At the LAK on r²SCAN geometries level, a Ga atom (neighbours O at 1.83, 1.83 and 1.88 Å; nearest metal Ga at 2.64 Å; 4.57 Å from the defect) with the most spin in its sphere at an O vacancy holding one H (charge 0; as H on metal; the missing O was bonded to 1 In and 2 Ga; nearest metals Ga at 1.6 Å, In at 2.1 Å, Ga at 2.4 Å, In at 3.5 Å and Zn at 3.5 Å) in amorphous InGaZnO4 of low density (5.53 g/cm³) (remark: not checked against measurements; a learned potential made the glass; the isotropic part lacks core polarization; this form is never the stable one in HSE06) shows an a_iso for ⁶⁹Ga of 1374 MHz, a principal hyperfine parameter Aii(⁶⁹Ga), smallest by absolute value of 1307 MHz, a ⁶⁹Ga HFC tensor principal value of intermediate magnitude of 1310 MHz and a principal value of A(⁶⁹Ga) with the largest magnitude of 1505 MHz.
At the LAK on r²SCAN geometries level, a Ga atom (neighbours O at 1.87, 1.88, 1.95 and 1.97 Å; nearest metal Ga at 2.87 Å; 1.78 Å from the defect) at an O vacancy (charge +1; the missing O was bonded to 3 Ga; nearest metals Ga at 1.8 Å, Ga at 1.8 Å, Ga at 2.0 Å, Ga at 3.3 Å and Ga at 3.5 Å) in amorphous indium-gallium oxide (1:5 In:Ga) (remark: not checked against measurements; a learned potential made the glass; the isotropic part lacks core polarization; this form is never the stable one in HSE06) shows an a_iso for ⁶⁹Ga of 152 MHz, a principal hyperfine parameter Aii(⁶⁹Ga), smallest by absolute value of 138 MHz, a ⁶⁹Ga HFC tensor principal value of intermediate magnitude of 139 MHz and a principal value of A(⁶⁹Ga) with the largest magnitude of 179 MHz.
At the HSE06 on r²SCAN geometries level, a Ga atom (neighbours O at 1.80, 1.80, 1.87 and 1.88 Å; nearest metal Ga at 2.86 Å; 2.11 Å from the defect) at an O vacancy (charge +1; the missing O was bonded to 3 Ga; nearest metals Ga at 1.8 Å, Ga at 2.1 Å, Ga at 3.0 Å, Ga at 3.2 Å and Ga at 3.3 Å) in Ga₂O₃ in the amorphous state (remark: not checked against measurements; a learned potential made the glass; this method's Ga and In couplings were 30 to 70% too small in two measured radicals; the isotropic part lacks core polarization; this form is never the stable one in HSE06) shows an a_iso for ⁶⁹Ga of 5.7 MHz, a principal hyperfine parameter Aii(⁶⁹Ga), smallest by absolute value of -0.7 MHz, a ⁶⁹Ga HFC tensor principal value of intermediate magnitude of 1.1 MHz and a principal value of A(⁶⁹Ga) with the largest magnitude of 16.8 MHz.
At the HSE06 on r²SCAN geometries level, a Ga atom (neighbours O at 1.83, 1.85, 1.86 and 1.92 Å; nearest metal Zn at 2.93 Å; 6.03 Å from the defect) at an O vacancy holding one H (charge 0; as H on metal; the missing O was bonded to 3 Ga; nearest metals Ga at 1.8 Å, Ga at 1.9 Å, Ga at 2.3 Å, Zn at 3.1 Å and Zn at 3.2 Å) in amorphous gallium-zinc oxide (1:1 Ga:Zn) (remark: not checked against measurements; a learned potential made the glass; this method's Ga and In couplings were 30 to 70% too small in two measured radicals; the isotropic part lacks core polarization; this form is never the stable one in HSE06) shows an a_iso for ⁶⁹Ga of -16.3 MHz, a principal hyperfine parameter Aii(⁶⁹Ga), smallest by absolute value of -15.9 MHz, a ⁶⁹Ga HFC tensor principal value of intermediate magnitude of -16.3 MHz and a principal value of A(⁶⁹Ga) with the largest magnitude of -16.8 MHz.